With DFT-PBEsol, we obtain for Ga on Ag's site next to a vacancy of Ag in Ag (space group Fm-3m) (in the lowest form on its migration path) (remark: this method missed its lab check) a relaxation volume of -6.8 Å3.

Calculations on the reaction Al(C2H5)3* → Al(C2H5)2* + C2H5* on Al/Ir-terminated IrAl(110) precovered with 3.9 Al per nm² (1.02 nm² cell) with rev-vdW-DF2 (remark: this method missed its lab check on clean surfaces' barriers; no saddle was found on the path; a reactant or product has no intact minimum) yield an Ea,app along the proposed path (gas-phase reactant as reference) of -1.75 eV.

With RPBE, we obtain for boundary diffusion of Co along the commensurate (coincidence) Cu(111)/3C-SiC(111) interface, Si termination (13:9 heterointerface supercell, azimuthal angle 13.9°, misfit strain of -1.4% and -1.4% accommodated in SiC) (remark: the same calculation in r2SCAN missed its lab check; an idealized interface) a sum of migration energy along [-101] and any defect formation energy of 1.83 eV, a sum of migration energy along [1-21] and any defect formation energy of 1.83 eV, a minimum activation energy over directions, referenced to bulk diffusion of -0.01 eV and a difference between grain-boundary and bulk activation energies plus segregation energy (lowest-barrier direction) of -0.41 eV.

Calculations on the reaction Ni(iPr-dad)2* → Ni(iPr-dad)* + iPr-dad* on Ni/Si-terminated NiSi(111) precovered with 7.8 Ni per nm² (1.54 nm² cell, iPr-dad: 1,4-diisopropyl-1,4-diazabutadiene) with optB88-vdW//rev-vdW-DF2 (remark: the same calculation in rev-vdW-DF2 missed its lab check on clean surfaces' barriers; DFT didn't follow the whole path) yield an activation energy (Ea) relative to the adsorbed reactant state of 1.19 eV and an apparent activation energy relative to the gas-phase reactant of -1.90 eV.

Calculations on the step HCOOH* → HCOO* + H* on p-cymene-precovered Ru(10-15) (0.6 p-cymene/nm²) (1.69 nm² cell, cymene: p-cymene) with harmonic transition-state theory on r2SCAN+rVV10//rev-vdW-DF2 (remark: the same calculation in rev-vdW-DF2 missed its lab check on clean surfaces' barriers; an adsorbed state may be short-lived; the search may have missed a lower arrangement of the layer) yield a log10 of the rate constant of the forward reaction in s⁻¹ at 200 °C of 8.7, a log10 of the rate constant of the forward reaction in s⁻¹ at 300 °C of 9.5 and a log10 of the rate constant of the forward reaction in s⁻¹ at 400 °C of 10.1.

Calculations on the reaction of Si(CH3)2(OCH3)2 with CH3OH to form Si(CH3)(OCH3)3 and CH4 in the gas phase with r2SCAN-D4//ωB97X-D3(BJ) yield a ΔH_rxn at 298 K of -118.8 kJ/mol.

Calculations on a H interstitial defect neighboring a Bi substitutional (H_i–Bi_Ge) in diamond-cubic Ge (space group Fd-3m, cubic) (experimental lattice constants, q = 0) with DFT (r2SCAN) yield a mean QTAIM charge q(Ge) of 3 atoms 6.1 Å from the centre of the defect of -0.01 e.

Calculations on a C atom (in C6H18N3Ti; bonded to 3 H and N; one of 6 alike) of reacted Ti(NMe2)4 (split into C6H18N3Ti (on N and Si) and C2H6N (on Si)) on bare (0001)-oriented β-Si3N4 surface (θ = 0.67 nm⁻²) with HSE06 ΔSCF on r2SCAN+rVV10 geometries (remark: not checked against measurements; the surface is metastable, as it has a lower form; other products may be lower) yield a C 1s core-level shift referenced to C with 3 H neighbours and one N neighbour in Ti(NMe2)4 vapour, averaged over 8 such atoms of 0.28 eV.

With r2SCAN+rVV10, we obtain for the reaction Si-N + HBr → Si-Br + H-N of one molecule with one Si-N bond in a-Si4O5N2 (for one 1.75 Å bond chosen to give a low-energy product, with 2 O plus 2 N around the Si under attack and 3 Si around the leaving N, at 88° and 137° to the bond) (remark: barely checked against measurements; a learned potential made the glass; probably about 0.2 eV too low, to judge by coupled cluster on molecules) a relative TS energy ΔETS (w.r.t. the gas-phase reactant and guest-free glass) of 0.57 eV and a barrier height from the molecule's lowest-energy configuration adjacent to the bond of 0.85 eV.

Calculations on the gas-phase dissociation BMe2(CH2SiMe3) → BMe2 + CH2SiMe3 with CCSD(T)//ωB97X-D3(BJ) (remark: not checked against measurements) yield a bond dissociation energy (BDE) at 0 K of 4.51 eV.

With DFT (r2SCAN), we obtain for a Zn atom (bonded to 4 O; 3.10 Å from the defect) at an O vacancy holding two H (charge +2; as one H on metal and a hydroxyl; the missing O was bonded to 2 In, 1 Ga and 1 Zn; nearest metals Zn at 2.0 Å, In at 2.2 Å, In at 2.3 Å, Ga at 2.5 Å and In at 3.4 Å) in amorphous In-Ga-Zn oxide (In:Ga:Zn = 1:2:1) (remark: not checked against measurements; a learned potential made the glass; without the cell's charged background, about 0.2 eV higher per unit of positive charge; with the core hole its sign may differ) a Zn 1s BE shift (initial state only) vs. mean Zn BE of the defect-free film of -0.09 eV and an initial-state ΔBE(Zn 1s) vs. the same atom without the defect of 0.14 eV.

With DFT (r2SCAN), we obtain for Si substituting for Hf at the (101) twin boundary in monoclinic HfO2 (most stable site, charge 0, one solute atom per 0.82 nm²) a distance from the Si solute to the nearest O atom of 1.67 angstrom, a QTAIM charge of the Si solute of 3.30 e and a V_Voronoi of the Si solute of 7.0 Å3.

Calculations on the Si-Si cleavage step of a-Si etching by aqueous HF2⁻ (modeled at SiH2-SiH2 in the ring cluster SiH2(SiH2)5) (3 additional explicit water molecules, 1 M etchant, associative pathway, not the lowest path found) with LC-ωPBE-D3(BJ)/SMD//B3LYP-D4 (remark: this method missed its lab check) yield an activation free energy at 25 °C (largest rise from the reactants or any earlier minimum) of 125.9 kJ/mol.

With PBEsol on HSE06 geometries, we obtain for Fe on Mg's site in MgO (space group Fm-3m) (charge +2, spin 2, about D4h symmetry, nucleus: Mg with 6 O at 2.06 to 2.16 Å, 4.25 Å from the atom with the most spin, mean of 2 alike) a CQ(²⁵Mg) of 1.79 MHz and a net spin within the atom's Voronoi cell of 0.007 electrons.

With PBE0-D3(BJ)/SMD//B3LYP-D4, we obtain for aqueous Ge-O scission with H3PO4 as the etching species (Ge(OH)3-OSiH3 cluster for SiGe oxide) (associative path, 1 extra explicit water, 1 M etchant) (remark: this method missed its lab check) an activation free energy at 25 °C (largest rise from the reactants or any earlier minimum) of 37.7 kJ/mol and a log10 of the per-bond transition state theory rate in s⁻¹ at 25 °C in 1 M etchant of 6.2.

Calculations on oxygen vacancy (V_O) in amorphous indium aluminum oxide with In:Al = 2:1 with DD-PBE0 (remark: a learned potential made the glass; leaves out levels buried in the valence band; some of its traps are shallow in r2SCAN, and may ionise in a larger cell) yield a site-to-site standard deviation of the filled Kohn-Sham defect level, q = 0 of 0.40 eV.